With PBEsol, we obtain for the band of the Si-H stretch of SiH bonded to three Si (one mode per cell) at the reacting site before the step Si-H* + SiMe3(NMe2) → Si-SiMe3* + HNMe2 on Si(100)-(2×1):H with one H bonded to each Si of every dimer (1.2 nm² surface cell) (remark: not checked against measurements; rough, from few k-points) an infrared intensity (per cell, summed over both in-plane directions) of 19 km/mol.